First-principles data

Formula; Symmetry; Case; Theory; Ground-state Bader charge of Ga [e]; Change in Ga Bader charge relative to the perfect crystal [e]
β-Ga2O3; C2/m, monoclinic; N–S complex (N_O–S_O), charge +1, on the O site with 3 Ga at 1.84 to 1.94 Å, atom: Ga with 5 O at 1.88 to 2.19 Å and 1 S at 2.31 Å, 2.3 Å from the defect; r2SCAN; 1.90; -0.10